First-principles data

SmO (Fm-3m) was studied in DFT-PBE (remark: doubtful), where its D(E) averaged from about 0.4 eV below to about 0.4 eV above EF equals 2.421 states/eV per atom and its spin polarization near EF equals 93.23 %. Within DFT-PBE, the (110) face of CuBS₂ (I4̄2d, No. 122) (t_film = 7.0 Å) is found to have an EA of 3.90 eV. The (112̄0) face of MgCd₂O₃ (P3m1, No. 156) (t_film = 3.4 Å) was studied in DFT-PBEsol, where its EA equals 3.92 eV. A neutral Sn vacancy defect (site 2 of 2) in a sheet of Sn₃PbO₄ (cell size N_atoms = 32) was studied in r²SCAN+rVV10, where its theoretical widest gap in the density of states around EF equals 1.978 eV and its theoretical electronic gap between occupied and empty levels equals 1.177 eV.